Si2N2O (space group Cmc2_1), Cr atom occupying a Si lattice site (CrSi), net spin 1 μB at charge +1 and 2 μB at charge 0 / DD-r2SCAN (remark: such values missed their lab check) / relaxation energy (charge +1, from the geometry of charge 0): 0.78 eV / Huang Rhys factor (charge +1, from the geometry of charge 0): 11 / effective phonon energy (charge +1, along the +1/0 configuration coordinate): 62 meV / relaxation energy (charge 0, from the geometry of charge +1): 0.89 eV / Huang Rhys factor (charge 0, from the geometry of charge +1): 12 / effective phonon energy (charge 0, along the +1/0 configuration coordinate): 65 meV
protolytic elimination of HCl from SnHCl3 + H2 to form SnH2Cl2 in the gas phase / transition-state theory with Eckart tunneling on CCSD(T)//ωB97X-D3(BJ) (remark: the same calculation in ωB97M-V missed its lab check on rates; its basis overbinds saddles with such heavy atoms, so the barrier is probably too low) / log10 of the rate constant in cm³ molecule⁻¹ s⁻¹ (100 °C, high-pressure limit): -38.3 / log10 of the rate constant in cm³ molecule⁻¹ s⁻¹ (200 °C, high-pressure limit): -32.6 / log10 of the rate constant in cm³ molecule⁻¹ s⁻¹ (300 °C, high-pressure limit): -28.9 / log10 of the rate constant in cm³ molecule⁻¹ s⁻¹ (400 °C, high-pressure limit): -26.3
self-trapped holes (a peroxide at charge +2) in amorphous In-Ga-Zn oxide (In:Ga:Zn = 2:3:1), on atoms within a few Å of an O site at the top of the valence band, originally bonded to Ga at 1.90 Å, Zn at 1.96 Å, In at 2.09 Å, Fermi level at the conduction band minimum, against the perfect film / r2SCAN (remark: a learned potential made the glass; not checked against measurements, and a related check on crystals missed; one site in one model) / formation energy (charge +2): 2.71 eV
reaction Cu(P(CH3)3)(Cp)* → Cu(P(CH3)3)* + (Cp)* on Al-terminated θ-CuAl2(001) precovered with 6.0 C2H5 per nm², 1.83 nm² cell / RPBE//rev-vdW-DF2 (remark: the saddle has no imaginary mode on a rigid slab; the surface itself rearranges; the layer rearranges into a higher form than its reference, and a lower one may exist; the search may have missed a lower arrangement of the layer; getting through the layer probably has a higher barrier; it binds differently on the clean surface) / energy of the transition state less that on the clean surface, both relative to the gas: 5.12 eV